Formula, Symmetry, System, Functional, Result
Nb3Ti2N5, R-3m, -1% biaxial strain in the (11-20) plane, PBE, a-axis length 3.045 Å; c-axis length 37.74 Å; D_calc 7.242 g/cm^3; mean NN distance 2.136 Å; min. N–1NN distance 2.095 Å; longest N–X distance (X = first-shell neighbor) 2.212 Å
Ti2ZrHfO8, Pm, +1.5% uniaxial strain along [010], PBEsol, a-axis length 6.187 Å; lattice parameter b 3.908 Å; c-axis length 9.211 Å; D_calc 3.679 g/cm^3; mean NN distance 1.898 Å; min. Ti–1NN distance 1.796 Å
SnTi2Pb3O9, Pm, -1.6% uniaxial strain along [010], PBE, a-axis length 6.299 Å; lattice parameter b 3.801 Å; c-axis length 9.206 Å; D_calc 7.422 g/cm^3; mean NN distance 2.025 Å; min. Pb–1NN distance 2.459 Å
Hg2ZnSTe2, Imm2, -, PBEsol, a-axis length 4.316 Å; lattice parameter b 4.385 Å; c-axis length 18.40 Å; D_calc 7.190 g/cm^3; mean NN distance 2.608 Å
Zn2CdO3, Cm, +2% uniaxial strain along [010], PBEsol, a-axis length 12.29 Å; lattice parameter b 3.387 Å; c-axis length 7.906 Å; D_calc 6.103 g/cm^3; mean NN distance 2.001 Å; min. Zn–1NN distance 1.935 Å
Fe10Mo2Ho, Immm, -, PBE, a-axis length 4.716 Å; lattice parameter b 8.499 Å; c-axis length 8.559 Å
Ga3Al2As3Sb2, R3m, -, PBEsol, a-axis length 4.144 Å; c-axis length 50.88 Å; D_calc 4.814 g/cm^3; mean NN distance 2.496 Å
SbB7N8, Cm, -1.5% uniaxial strain along [010], PBE+D3(BJ), a-axis length 16.62 Å; lattice parameter b 2.520 Å; c-axis length 8.768 Å; D_calc 2.865 g/cm^3; mean NN distance 1.484 Å; min. B–1NN distance 1.427 Å
Si2CGe, Pmn21, +1.5% biaxial strain in the (001) plane, PBEsol, a-axis length 3.429 Å; lattice parameter b 7.284 Å; c-axis length 4.814 Å; D_calc 3.890 g/cm^3; mean NN distance 2.027 Å; min. C–1NN distance 1.922 Å
AlGaN2, P3m1, -, PBEsol, a-axis length 3.147 Å; c-axis length 15.27 Å; D_calc 4.745 g/cm^3; mean NN distance 1.912 Å
Eu2LiNa3Si8, Ima2, -, PBE+U, a-axis length 9.013 Å; lattice parameter b 17.83 Å; c-axis length 8.185 Å
SrEu2In4Sn, Cmcm, -, PBE+U, a-axis length 5.074 Å; lattice parameter b 11.92 Å; c-axis length 16.53 Å